Calculated properties

Calculations on the (1 0 0) surface plane of BiAgF4 (P4/mmm) (a half layer of AgF2 termination above BiF2, from the bulk band edges) with HSE06 yield an E_vac − E_CBM of 3.78 eV.

Calculations on the (1 1 0) surface plane of Rh5Ta4Sb5 (I-4) (Rh termination above TaSb, from the bulk band edges) with HSE06 yield an E_vac − E_CBM of 3.35 eV.

Calculations on the (0 0 1) surface plane of CuBaP2O7 (P-1) (BaO termination above PO2, from the bulk band edges) with HSE06 yield an E_vac − E_CBM of 2.66 eV.

With HSE06, we obtain for the (1 0 -1) surface plane of monoclinic CaSi2O5 (a half layer of SiO2 termination above O, from the bulk band edges) an E_vac − E_CBM of 0.91 eV.